First-principles data

When wurtzite-type AlN with scandium on 25% of the cation sites, segregated to every second (0001) plane (Al36Sc12N48 periodic cell, no epitaxial constraint, relaxed lattice, free of domain walls) is calculated with r²SCAN+rVV10, the piezoelectric constant d33 is 10.9 pm/V, the piezoelectric constant d31 is -4.2 pm/V, the piezoelectric constant d15 is -3.2 pm/V and the piezoelectric constant d33,f of a clamped film (along c) is 6.88 pm/V.

We ran HSE06 on polar orthorhombic (Pca21) ZrO2 with N on 3.12% of the anion sites and compensating vacancies on 1.56% of the O sites (σ = 0, Zr32O61N2 simulation cell, monodomain, direction 1 = longest axis, direction 3 = +P defined from the fluorite structure) (remark: not checked against measurements) and found that its piezoelectric constant d33 is -0.8 pm/V, its piezoelectric constant d31 is -3.3 pm/V, its piezoelectric constant d32 is -2.4 pm/V, its piezoelectric constant d15 is -3.1 pm/V, its piezoelectric constant d24 is 7.4 pm/V and its piezoelectric constant d33,f of a clamped film (along c) is -2.51 pm/V.

When o-ZrO2:Si (Pca2₁, 12.5% of cations) with the dopants filling successive neighbouring cation planes stacked along [100] (σ = 0, Zr28Si4O64 simulation cell, monodomain, direction 1 = longest axis, direction 3 = +P defined from the fluorite structure) is calculated with PBEsol (remark: not checked against measurements; functionals disagree widely), the piezoelectric constant d33 is -3.2 pm/V and the piezoelectric constant d33,f of a clamped film (along c) is -4.11 pm/V.

When polar orthorhombic Hf0.5Zr0.5O2 (space group 29) with cation-site B at 6.25% and compensating O vacancies on 1.56% of the O sublattice (stress-free, one Hf15Zr15B2O63 SQS, monodomain, 1 = long axis, 3 = polarization direction with fluorite as the nonpolar reference) is calculated with PBEsol (remark: not checked against measurements; uncertain, as one strain is very soft), the piezoelectric constant d33 is -2.3 pm/V, the piezoelectric constant d31 is -1.2 pm/V, the piezoelectric constant d32 is -2.0 pm/V, the piezoelectric constant d15 is -0.8 pm/V and the piezoelectric constant d24 is 9.2 pm/V.

We ran r2SCAN on wurtzite ZnO with Na on 4.17% of the cation sites and compensating vacancies on 2.08% of the O sites (stress-free, one quasi-random Zn46Na2O47 cell, single domain) (remark: the same calculation in r2SCAN+rVV10 missed its lab check) and found that its piezoelectric constant d33 is 13.3 pm/V, its piezoelectric constant d31 is -6.4 pm/V, its piezoelectric constant d15 is -13.6 pm/V and its piezoelectric constant d33,f of a clamped film (along c) is 6.47 pm/V.

We ran HSE06 on wz-AlN:Zn,Ta with 33.3% Zn and 16.7% Ta as percentages of all cation sites (zero stress, one Al24Zn16Ta8N48 special quasirandom structure (SQS), single-domain) (remark: the same calculation in r2SCAN+rVV10 missed its lab check; linear only in small strains) and found that its piezoelectric constant d33 is 16.3 pm/V, its piezoelectric constant d31 is -4.9 pm/V, its piezoelectric constant d15 is -2.1 pm/V and its piezoelectric constant d33,f of a clamped film (along c) is 11.30 pm/V.

We ran LDA on wz-Al0.67Sc0.33N:Mg,Ti with 4.17% Mg and 4.17% Ti as percentages of all cation sites (zero stress, one Al28Sc16Ti2Mg2N48 special quasirandom structure (SQS), single-domain) (remark: the same calculation in r2SCAN+rVV10 missed its lab check) and found that its piezoelectric constant d33 is 51.7 pm/V, its piezoelectric constant d31 is -17.8 pm/V, its piezoelectric constant d15 is -2.2 pm/V and its piezoelectric constant d33,f of a clamped film (along c) is 19.87 pm/V.

We ran LDA on wurtzite GaN with Mg on 33.3% of the cation sites and Ta on 16.7% of the cation sites (stress-free, one quasi-random Ga24Mg16Ta8N48 cell, single domain) (remark: the same calculation in r2SCAN+rVV10 missed its lab check) and found that its piezoelectric constant d33 is 16.7 pm/V, its piezoelectric constant d31 is -5.8 pm/V, its piezoelectric constant d15 is -3.3 pm/V and its piezoelectric constant d33,f of a clamped film (along c) is 10.39 pm/V.

We ran PBEsol on wz-AlN:In,Gd with 12.5% In and 12.5% Gd as percentages of all cation sites (zero stress, one Al36In6Gd6N48 special quasirandom structure (SQS), single-domain) (remark: the same calculation in r2SCAN+rVV10 missed its lab check) and found that its piezoelectric constant d33 is 9.1 pm/V, its piezoelectric constant d31 is -4.1 pm/V, its piezoelectric constant d15 is -5.2 pm/V and its piezoelectric constant d33,f of a clamped film (along c) is 5.88 pm/V.

We ran PBEsol on wurtzite GaN with Er on 33.3% of the cation sites (stress-free, one quasi-random Ga32Er16N48 cell, single domain) (remark: the same calculation in r2SCAN+rVV10 missed its lab check) and found that its piezoelectric constant d33 is 16.3 pm/V, its piezoelectric constant d31 is -6.9 pm/V, its piezoelectric constant d15 is -5.0 pm/V and its piezoelectric constant d33,f of a clamped film (along c) is 8.66 pm/V.

We ran PBEsol on wurtzite AlN with B on 25% of the cation sites, with the dopants filling whole columns along c (stress-free, Al36B12N48 cell, single domain) (remark: the same calculation in r2SCAN+rVV10 missed its lab check) and found that its piezoelectric constant d33 is 5.5 pm/V, its piezoelectric constant d31 is -2.1 pm/V, its piezoelectric constant d15 is -1.5 pm/V and its piezoelectric constant d33,f of a clamped film (along c) is 3.98 pm/V.

When polar orthorhombic (Pca2_1) Hf0.5Zr0.5O2, Y on 3.12% of cation sites, Ga on 3.12% of cation sites, compensating O vacancies on 1.56% of O sites (stress-free, one Hf15Zr15YGaO63 SQS, monodomain, 1 = long axis, 3 = polarization direction with fluorite as the nonpolar reference) is calculated with PBEsol (remark: not checked against measurements), the piezoelectric constant d33 is -1.8 pm/V, the piezoelectric constant d31 is -1.9 pm/V, the piezoelectric constant d32 is -2.3 pm/V, the piezoelectric constant d15 is -2.1 pm/V, the piezoelectric constant d24 is 10.4 pm/V and the piezoelectric constant d33,f of a clamped film (along c) is -3.15 pm/V.